CCSD(T)//ωB97X-D3(BJ) run on gas-phase protolysis Ti(NH2)CpCl2 + NH3 → Ti(NH2)2CpCl + HCl (remark: the same calculation in ωB97M-V missed its lab check on transition metals' reaction enthalpies) finished: reaction enthalpy ΔHr (298 K) = 90.2 kJ/mol
r2SCAN-D4//ωB97X-D3(BJ) run on reaction of SnCl₄ with CH₃SH to form Sn(CH₃S)Cl₃ and HCl in the gas phase finished: reaction enthalpy ΔHr (298 K) = 10.5 kJ/mol
PW6B95-D3(BJ)//ωB97X-D3(BJ) run on the gas-phase protolysis Mo(NH2)F5 + NH3 → Mo(NH2)2F4 + HF (remark: the same calculation in ωB97M-V missed its lab check on transition metals' reaction enthalpies) finished: reaction enthalpy ΔHr (298 K) = 21.8 kJ/mol
CCSD(T)//ωB97X-D3(BJ) run on gas-phase reaction WF6 + Si(NH2)(OSiH3)3 → W(NH2)F5 + SiF(OSiH3)3, second reactant: a molecular model of an amino group on oxide; surface modeled: silicon oxynitride (remark: not checked against measurements) finished: reaction enthalpy ΔHr (298 K) = -48.9 kJ/mol
r2SCAN-D4//ωB97X-D3(BJ) run on gas-phase protolysis WH2Cp2 + HBr → WH2CpBr + CpH (remark: the same calculation in ωB97M-V missed its lab check on transition metals' reaction enthalpies) finished: reaction enthalpy ΔHr (298 K) = 108.9 kJ/mol
PW6B95-D3(BJ)//ωB97X-D3(BJ) run on the gas-phase insertion Si(CH3)3(N(CH3)2) + SiHCl → CH3N(CH3)Si(CH3)2SiHClCH3 finished: reaction enthalpy ΔHr (298 K) = -191.7 kJ/mol
r2SCAN-D4//ωB97X-D3(BJ) run on gas-phase ligand exchange Sb(N(CH3)2)3 + Zn(C2H5)2 → Sb(N(CH3)2)2(C2H5) + Zn(N(CH3)2)(C2H5) (remark: not checked against measurements) finished: reaction enthalpy ΔHr (298 K) = -7.3 kJ/mol
PW6B95-D3(BJ)//ωB97X-D3(BJ) run on gas-phase ligand exchange TaCp(CO)4 + Al(CH3)3 → Ta(CH3)(CO)4 + Al(CH3)2Cp (remark: not checked against measurements) finished: reaction enthalpy ΔHr (298 K) = 224.4 kJ/mol